Computed values

BiFeV (space group P6₃/mmc) by HSE12 (remark: doubtful: the cell isn't fully relaxed) -> density of states within about 0.2 eV of the Fermi energy 0.248 states/eV per atom, spin polarization around the Fermi energy -14.51 %, elastic stiffness c11 -1082 GPa, elastic stiffness c12 1237 GPa, elastic stiffness c13 118.6 GPa, elastic stiffness c33 271.8 GPa
ZnCuAgBa (space group R3m) by HSEsol (remark: doubtful) -> mean Fermi speed 6.570 10⁵ m/s
ordered Ta₀.₅Nb₀.₅Zn (space group P4/mmm) by r2SCAN meta-GGA -> ρλ product along [001] 25.65 10⁻¹⁶ Ω m²
PbO₂ (space group Pnnm), pressure: 1.5 GPa by HSE06 hybrid DFT -> theoretical minimum direct band gap 0.543 eV